First-principles data

Q: What does HSE06 give for In$_{3}$BP$_{3}$Sb (space group P3m1) (same cell size and shape as Ga$_{3}$BP$_{3}$Sb) (remark: without LO-TO splitting)?
A: The maximum zone-center phonon frequency (no LO-TO splitting) is 642 cm⁻¹.

Q: What does PBEsol give for ScLi$_{2}$BS$_{4}$ (space group I-4) (same cell size and shape as Li$_{2}$AlBS$_{4}$)?
A: The min. optical phonon freq. at Γ (imag. as negative) is 92.45 cm⁻¹.

Task: estimate the rVV10 result for W2MoS5Se (space group Cm).
Answer: min. optical phonon freq. at Γ (imag. as negative) 105.0 cm⁻¹

Q: What does MACE-MPA-0 (machine-learned potential) give for ZrCdK$_{2}$O$_{4}$ (space group I-4) (remark: doubtful: it relaxed to a cell whose proportions differ from the given one's by over 8%)?
A: The min. optical phonon freq. at Γ (imag. as negative) is 75.60 cm⁻¹.

Task: estimate the PBEsol result for W (space group P6/mmm).
Answer: min. optical phonon freq. at Γ (imag. as negative) -207.0 cm⁻¹

Q: What does r2SCAN+rVV10 give for Ti$_{3}$S$_{4}$Se$_{2}$ (space group Cm)?
A: The volume per atom is 20.3 Å³ per atom.

Task: estimate the vdW-DF3-opt1 result for LaHBrI (space group P6$_{3}$mc).
Answer: volume per atom 26.9 Å³ per atom

Task: estimate the HSE06 result for Cs2Cd2SSe2 (space group C2/m) (+1% biaxial strain in the (100) plane).
Answer: calculated direct band gap 2.297 eV, E$_{strained}$ − E$_{unstrained}$ 0.801 meV per atom and average in-plane stress (σ$_{xx}$ + σ$_{yy}$)/2 (tensile > 0) 0.363 GPa